Computed values

Within PBEsol ΔSCF on r2SCAN+rVV10 geometries, a surface Si atom (bonded to 4 Ni and Si, and to P of the adsorbate; 0.1 Å above the adsorbate-free surface's top heavy atom; one of 2 alike) beside intact adsorbed PCl3 on clean NiSi(010) (Pnma setting, b the shortest axis) (surface concentration Γ = 0.89 nm⁻²) (remark: its lab check passed, but had no case like this; the thin slab distorts; the surface is metastable, as it has a lower form; at best metastable, as a reacted form is lower) is found to have a binding energy of the Si 2p3/2 photoemission line (zero at the Fermi level, calibrated using one measured line) of 99.60 eV and a ΔEB(Si 2p3/2) relative to the substrate line of -0.17 eV. Within HSE06, In on Si's site next to Te on Si's site in diamond cubic Si (space group Fd-3m) (charge 0, spin 1/2, about C3v symmetry, nucleus: Si with 4 Si at 2.35 to 2.36 Å, 5.75 Å from the atom with the most spin, mean of 3 alike) (remark: the cell is far too small for this state; the isotropic part lacks core polarization) is found to have a ²⁹Si a_iso of -22.7 MHz and a ²⁹Si dipolar hyperfine coupling T (A∥ = a_iso + 2T) of -0.21 MHz. a 3-atom Nb cluster on α-cristobalite SiO2(101) with 4.9 single silanols per nm² (lowest heaped or upright form) was studied in r2SCAN+rVV10, where its minimum Nb–Nb distance within the cluster equals 2.21 Å, its shortest interatomic distance to O in the surface equals 2.31 Å, its total Bader charge of the cluster equals 0.28 e, its total Hirshfeld spin moment of the cluster equals 0.9 μB and its adhesion energy from a single-point free-cluster reference at the supported geometry (positive if bound) equals 1.70 eV. Within ωB97X-D3(BJ), the gas-phase protolysis AlH(CH3)2 + CH3SH → Al(CH3S)(CH3)2 + H2 is found to have an entropy change from separated reactants to the transition state on the singlet potential energy surface at 298 K and 1 bar of -169.6 J/(mol K) and a ΔE_ZPE (singlet TS minus separated reactants) of 2.8 kJ mol⁻¹. the reaction SiHCl3* → SiCl3* + H* on Si-terminated PtSi(011) (axes b < a < c) precovered with 3.8 CH2CHCH2 per nm² (1.58 nm² of surface per periodic cell) was studied in rev-vdW-DF2 (remark: the barrier may be too high, as the path starts above the reactants' lowest state), where its d(Si–H) at the transition state for the bond being cleaved equals 1.65 Å, its modulus of the imaginary harmonic frequency of the transition structure on a rigid slab equals 115 1/cm, its net Bader charge of the adsorbate at the transition state equals -0.35 e and its zero-point vibrational energy correction to the forward reaction barrier equals -0.11 eV. one CO molecule on suspended graphene containing a single-ring six-atom hole was studied in HSE06-D3(BJ) on r2SCAN+rVV10 geometries (remark: r2SCAN+rVV10 missed its lab check on the few such cases measured; one such state, which may not be the lowest), where its dissociative chemisorption energy relative to the free gas molecule equals -4.51 eV. a short-circuited W(110)/ZrO2(001)/W(110) capacitor with a polar Pca2_1 film (8 cation planes thick, bcc W strained to fit the film, abrupt single-domain model, polarization counted from cubic fluorite, with 1/2 O removed and 1/2 N added for each outermost cation at its top interface, at the bottom electrode) was studied in RPBE on r2SCAN+rVV10 geometries (remark: the same calculation in r2SCAN+rVV10 missed its lab check; includes any change in the interface's bonding), where its electron barrier change ΔΦn upon polarization switching (away from the electrode minus toward it) equals -0.35 eV. A Be–In defect pair (Be(i)–In(Ga)) in hexagonal gallium nitride (charge +2, Cs symmetry, local vibrational mode: the 2nd highest of 5) was studied in r2SCAN, where its harmonic wavenumber equals 828 1/cm. a CH3O adlayer on Al-terminated D0₂₃ ZrAl3(110) (1.47 nm² of surface per periodic cell) was studied in r2SCAN+rVV10//rev-vdW-DF2 (remark: not checked against measurements; the surface itself rearranges; may be far too high, as forms that rebuild the surface were set aside), where its integral formation energy per adsorbate at 11.6 nm⁻² coverage, vs. CH4(g), H2O(g) and H2(g) equals -0.05 eV and its integral formation energy per adsorbate at 12.9 nm⁻² coverage, vs. CH4(g), H2O(g) and H2(g) equals 0.14 eV. Within HSE06-D3//r2SCAN+rVV10, CoCp2 adsorbed on aminated monoclinic HfO2(001), with 3.8 bridging NH2 and 3.8 bridging OH per nm² (molecularly adsorbed at 0.95 per nm²) (remark: not checked against measurements; the surface is metastable, as it has a lower form) is found to have an electronic adsorption energy ΔE_ads, exothermic negative of -0.78 eV. Within PBEsol ΔSCF on r2SCAN+rVV10 geometries, a surface O atom (bonded to Ir, and to W of the adsorbate; 0.8 Å above the adsorbate-free surface's top heavy atom) beside reacted WOCl4 (split into Cl3OW (on Ir and O) and Cl (on Ir)) on O-covered Ir(111) (0.25 ML, fcc sites, 2×2) (surface concentration Γ = 0.98 nm⁻²) (remark: its lab check passed, but had no case like this; other products may be lower) is found to have a binding energy of the O 1s photoemission line (zero at the Fermi level, calibrated using one measured line) of 530.53 eV. Within HSE06 on r2SCAN geometries, a Zn atom (bonded to 4 O; 3.67 Å from the defect) at an O vacancy (charge +2; the missing O was bonded to 1 Ga and 3 Zn; nearest metals Zn at 2.2 Å, Ga at 2.3 Å, Zn at 2.5 Å, Zn at 2.6 Å and Ga at 3.1 Å) in a-In–Ga–Zn–O with cation ratio In:Ga:Zn = 1:3:6 (remark: such values missed their lab check; a learned potential made the glass; includes a lasting rearrangement of the glass) is found to have a ⁶⁷Zn quadrupole coupling C_Q (eQV_zz/h) of 21.4 MHz. NH2 adsorbed on bare Au(111) (coverage 0.86 per nm², intact) was studied in rev-vdW-DF2 (remark: the same calculation in r2SCAN+rVV10 missed its lab check; the real surface's reconstruction is left out), where its electronic adsorption energy ΔE_ads, exothermic negative equals -1.85 eV. Within HSE06, a Mo dopant on a Ti site (Mo(Ti)) in tetragonal strontium titanate (net spin moment: 2 μB for charge 0, 3 μB for charge -1) (remark: depends on the cell's size; may include a distortion of the host itself) is found to have a generalized coordinate change ΔQ, charge states 0/-1 of 1.54 amu^½ Å and a largest shift in atomic position between the relaxed 0 and -1 charge states of 0.08 Å. Within r2SCAN ΔSCF on r2SCAN+rVV10 geometries, an O atom (in CH2O; bonded to H and C; donating an H bond to O) of reacted HCOOH (split into CH2O (on W) and O (on W)) on O-covered W(110) (0.50 ML, threefold sites, 2×1) (surface concentration Γ = 0.88 nm⁻²) (remark: not checked against measurements; other products may be lower) is found to have an O 1s BE shift (adsorbate-free surface WF added, ref. O bound to H and C in HCOOH gas) of -3.56 eV, an initial-state part of the O 1s shift (relative to O bonded to H and C in gaseous HCOOH, after adding the adsorbate-free surface's work function) of 0.09 eV and a final-state (screening) part of the O 1s shift (relative to O bonded to H and C in gaseous HCOOH, after adding the adsorbate-free surface's work function) of -3.65 eV. Within RPBE on r2SCAN+rVV10 geometries, one Hf atom on a free-standing 1H-MoTe2 monolayer with a top-bottom Te vacancy pair at the closest possible separation (remark: the same calculation in r2SCAN+rVV10 missed its lab check; the saddle is unconfirmed) is found to have a penetration transition-state energy vs. free atom of -4.41 eV and a ΔETS for passing through the sheet (ref. adatom on pristine sheet) of -3.12 eV. Ca on Al's site next to interstitial H in wurtzite AlN (space group P63mc) (charge 0, Cs symmetry, atom: the defect's H, with 1 N as neighbours) was studied in r2SCAN, where its H···N distance to the nearest acceptor that the N–H bond points toward equals 2.11 Å, its nitrogen–nitrogen distance from the donor to the closest acceptor that its N–H bond points towards equals 2.79 Å and its N-H···N angle to the nearest acceptor that the N-H bond points toward equals 122 °. Within binary-encounter-Bethe (BEB) theory on G0W0 levels//ωB97X-D3(BJ), gaseous SiMe2(OSiMe3) (name: dimethyl(trimethylsiloxo)silicon) (remark: not checked against measurements) is found to have an electron energy at which the ionization cross section peaks of 70 eV. An O atom (bonded to 1 In and 2 Zn at 1.83 to 2.08 Å) in amorphous In-Ga-Zn oxide (In:Ga:Zn = 2:1:3) (defect-free, quenched sample 7) was studied in r2SCAN with semicore states (remark: such values missed their lab check; a learned potential made the glass), where its oxygen-17 quadrupolar coupling C_Q equals 4.29 MHz. Mg in place of Al paired with a vacancy of N at the 180° domain wall on (11-20) in wurtzite AlN (the armchair inversion boundary, charge +2, defect at (0.333, 0.667, 0) and (-0.333, 0.333, 0) of the non-polar parent's cell, one defect per 107 Å² of wall, wall moving held flat) was studied in HSE06 on r2SCAN+rVV10 geometries (remark: not checked against measurements), where its energy barrier for moving the defect-free domain wall over the same wall area equals 2.017 eV. The etch step (*Ge)2GeF2 + Br2(g) → (*Ge)GeBrF2 + *GeBr (Br2 breaking the Ge-Ge back bond; once the site has reacted with 1 F2) on F/Ge(100)-(2×1) with F-Ge-Ge-F dimers (computational cell spanning 1.28 nm² in the surface plane) was studied in rev-vdW-DF2//r2SCAN+rVV10 (remark: not checked against measurements), where its ΔE_ads prior to reaction (< 0 when bound) equals -0.24 eV, its product energy minus the sum of the isolated reactant energies equals -1.16 eV and its reaction energy from separated reactants to product at the most favorable site found equals -1.53 eV. Within PBEsol ΔSCF on r2SCAN+rVV10 geometries, a B atom (in BCl2; bonded to 2 Cl, and to 3 Ta of the surface) of the adsorbed product of the step BCl3 → BCl2* + Cl* on Ta(110) (clean surface) (surface concentration Γ = 0.81 nm⁻²) (remark: not checked against measurements; the product may have lower forms) is found to have a shift in B 1s core ionisation energy (binding energy plus adsorbate-free surface work function) relative to boron attached to 3 Cl in BCl3 gas of -5.21 eV. An O atom (bonded to 2 In and 1 Zn; 2.89 Å from the defect) at an O vacancy with one H 2.5 Å away (charge -1; as H on metal; the missing O was bonded to 3 In and 1 Zn; the metals nearest to the vacant site are In at 1.6 Å, In at 1.8 Å, Zn at 2.7 Å, In at 2.7 Å and In at 3.3 Å) in amorphous In-Ga-Zn oxide (In:Ga:Zn = 5:1:3) was studied in HSE06 on r2SCAN geometries (remark: such values missed their lab check; a learned potential made the glass; metals trap two of the electrons, and in HSE06 such forms are almost never as stable as charge +1), where its oxygen-17 quadrupolar coupling C_Q equals 5.61 MHz. the gas-phase reaction SiH(OCH3)3 + H2 → SiH2(OCH3)2 + CH3OH was studied in transition-state theory with Eckart tunneling on ωB97M-V//ωB97X-D3(BJ) (remark: this method missed its lab check on rates), where its log10 of the per-collision reaction probability at 100 °C in the high-pressure limit equals -34.2, its log10 of the per-collision reaction probability at 200 °C in the high-pressure limit equals -27.9, its log10 of the per-collision reaction probability at 300 °C in the high-pressure limit equals -23.7 and its log10 of the per-collision reaction probability at 400 °C in the high-pressure limit equals -20.8.